{"formula": "gaseous WOCl3", "xc": "ωB97M-V//PBE0-D3(BJ)", "2S+1 of the ground state": 2}
{"formula": "gaseous Fe(CO)4⁻", "case": "anion of: tetracarbonyliron", "xc": "ωB97M-V//ωB97X-D3(BJ)", "2S+1 (ground state)": 2}
{"formula": "gaseous RhCp(SMe2)⁺", "case": "cation of: (cyclopentadienyl)(dimethyl sulfide)rhodium", "xc": "ωB97M-V//ωB97X-D3(BJ)", "2S+1 (ground state)": 2}
{"formula": "gaseous Zr(OEt)3⁻", "case": "anion of: triethoxozirconium", "xc": "ωB97M-V//ωB97X-D3(BJ)", "2S+1 (ground state)": 1}